- Ta_3/ML-WS$_2$ (ML = monolayer), lowest-energy structure found, unreacted with the surface: r2SCAN+rVV10 (remark: this method missed its lab check; rests on an intact structure that is metastable against reacting with the surface) cluster binding energy per atom vs. separated adatoms on the surface (positive = bound) 2.36 eV, E/atom above the bulk metal 3.60 eV, per-atom atomization energy of the supported cluster, to free atoms and the bare surface 4.71 eV
- Ti cluster with 6 atoms on a free-standing MoS$_2$ single layer containing V_S at one in 16 top S sites, lowest-energy structure found, unreacted with the surface: rev-vdW-DF2 (remark: the same calculation in r2SCAN+rVV10 missed its lab check; each separated part has a vacancy of its own; rests on an intact structure that is metastable against reacting with the surface; the flat form isn't level) cluster binding energy per atom vs. separated adatoms on the surface (positive = bound) -1.19 eV, binding energy of one atom to the rest of the adsorbed cluster, relative to an isolated adatom (positive if bound) -1.18 eV, fragmentation energy into adsorbed clusters of 4 and 2 atoms -0.22 eV, fragmentation energy into adsorbed clusters of 3 and 3 atoms 0.77 eV
- 2-atom Ru cluster on the bare TiN(100) surface, lowest-energy structure found, unreacted with the surface: RPBE (remark: the same calculation in r2SCAN+rVV10 missed its lab check) cluster binding energy per atom vs. separated adatoms on the surface (positive = bound) 0.47 eV, binding energy of one atom to the rest of the adsorbed cluster, relative to an isolated adatom (positive if bound) 0.93 eV, E/atom above the bulk metal 2.37 eV, per-atom atomization energy of the supported cluster, to free atoms and the bare surface 3.61 eV
- 6-atom Rh cluster on the Ir(111) surface, lowest-energy structure found, unreacted with the surface: RPBE (remark: the same calculation in r2SCAN+rVV10 missed its lab check; a larger cell may hold a lower, longer shape) cluster binding energy per atom vs. separated adatoms on the surface (positive = bound) 0.52 eV, binding energy of one atom to the rest of the adsorbed cluster, relative to an isolated adatom (positive if bound) 0.89 eV, E/atom above the bulk metal 0.49 eV, per-atom atomization energy of the supported cluster, to free atoms and the bare surface 4.49 eV, fragmentation energy into adsorbed clusters of 4 and 2 atoms 1.28 eV, fragmentation energy into adsorbed clusters of 3 and 3 atoms 1.16 eV
- Ti_2/α-Al$_2$O$_3$(0001) (clean surface), lowest-energy structure found, unreacted with the surface: rev-vdW-DF2 (remark: the same calculation in r2SCAN+rVV10 missed its lab check; a cluster changed between flat and heaped in this method) cluster binding energy per atom vs. separated adatoms on the surface (positive = bound) 0.47 eV, binding energy of one atom to the rest of the adsorbed cluster, relative to an isolated adatom (positive if bound) 0.93 eV, E/atom above the bulk metal 1.43 eV, per-atom atomization energy of the supported cluster, to free atoms and the bare surface 3.95 eV
- a 5-atom Rh cluster on monolayer MoSe2, lowest form found, unreacted with the surface: r2SCAN+rVV10 (remark: this method missed its lab check) cluster binding energy per atom vs. separated adatoms on the surface (positive = bound) 0.82 eV, binding energy of one atom to the rest of the adsorbed cluster, relative to an isolated adatom (positive if bound) 1.17 eV, E/atom above the bulk metal 2.28 eV, per-atom atomization energy of the supported cluster, to free atoms and the bare surface 3.51 eV
- Al 4-mer on Si(111) with a complete CH$_3$ termination of one CH$_3$ on every top Si atom, lowest-energy structure found, unreacted with the surface: r2SCAN+rVV10 (remark: this method missed its lab check) cluster binding energy per atom vs. separated adatoms on the surface (positive = bound) 1.49 eV, binding energy of one atom to the rest of the adsorbed cluster, relative to an isolated adatom (positive if bound) 2.19 eV, E/atom above the bulk metal 2.02 eV, per-atom atomization energy of the supported cluster, to free atoms and the bare surface 1.72 eV, fragmentation energy into adsorbed clusters of 2 and 2 atoms 2.82 eV
- Pt6 cluster adsorbed on the bare (100) surface of distorted cubic TaN, lowest-energy structure found, unreacted with the surface: r2SCAN+rVV10 (remark: this method missed its lab check; the program warned about an electronic state; the slab's magnetism may be an artefact; a soft, vacancy-free slab, unlike the real crystal) cluster binding energy per atom vs. separated adatoms on the surface (positive = bound) 0.83 eV, binding energy of one atom to the rest of the adsorbed cluster, relative to an isolated adatom (positive if bound) 1.55 eV
- 6-atom Mo cluster on α-cristobalite SiO$_2$(101) with 4.9 F per 100 Å², lowest-energy structure found, unreacted with the surface: GGA-PBEsol (remark: the same calculation in r2SCAN+rVV10 missed its lab check; rests on an intact structure that is metastable against reacting with the surface) cluster binding energy per atom vs. separated adatoms on the surface (positive = bound) 4.10 eV, binding energy of one atom to the rest of the adsorbed cluster, relative to an isolated adatom (positive if bound) 5.48 eV, E/atom above the bulk metal 2.97 eV, per-atom atomization energy of the supported cluster, to free atoms and the bare surface 4.15 eV, fragmentation energy into adsorbed clusters of 4 and 2 atoms 6.01 eV, fragmentation energy into adsorbed clusters of 3 and 3 atoms 7.42 eV
- 4-atom Ir cluster on the bare MgO(100) surface, lowest-energy structure found, unreacted with the surface: r2SCAN+rVV10 (remark: this method missed its lab check) cluster binding energy per atom vs. separated adatoms on the surface (positive = bound) 2.26 eV, binding energy of one atom to the rest of the adsorbed cluster, relative to an isolated adatom (positive if bound) 3.13 eV, E/atom above the bulk metal 3.24 eV, per-atom atomization energy of the supported cluster, to free atoms and the bare surface 4.34 eV, fragmentation energy into adsorbed clusters of 2 and 2 atoms 4.06 eV
- 3-atom Ag cluster on the Cu(100) surface, lowest-energy structure found, unreacted with the surface: r2SCAN+rVV10 (remark: this method missed its lab check) cluster binding energy per atom vs. separated adatoms on the surface (positive = bound) 0.17 eV, binding energy of one atom to the rest of the adsorbed cluster, relative to an isolated adatom (positive if bound) 0.28 eV, E/atom above the bulk metal 0.17 eV, per-atom atomization energy of the supported cluster, to free atoms and the bare surface 3.00 eV
- Mn_3 on bare Ge(100)-p(2×2) with tilted (buckled) dimers, lowest-energy structure found, surface reactions included: rev-vdW-DF2 (remark: the same calculation in r2SCAN+rVV10 missed its lab check; an atom lies within the surface; may include a change of the surface itself; it reacts with the surface, and a lower structure may well be missing) cluster binding energy per atom vs. separated adatoms on the surface (positive = bound) 0.33 eV